When PdNi2Sn4 (space group C2/m) is calculated with LDA, the density of states within about 0.2 eV of the Fermi energy is 0.393 states/eV per atom.
When LiSnS2 (space group R-3m) is calculated with SG4, the density of states within about 0.4 eV of the Fermi energy is 0.327 states/eV per atom.
We ran r2SCAN+rVV10 on a neutral fluorine monovacancy in RuGaF6 (space group R-3, No. 148) (supercell size: 32 atoms) and found that its calculated largest gap near EF is 0.889 eV and its calculated energy gap between occupied and unoccupied states is 0.102 eV.
We ran r2SCAN on cadmium substituting for magnesium (next to 3 Ir and 5 Rh) in Mg4IrRh3 (space group R-3m, No. 166) (1 of 16 replaced) and found that its density of states within about 0.4 eV of the Fermi energy is 0.685 states/eV per atom.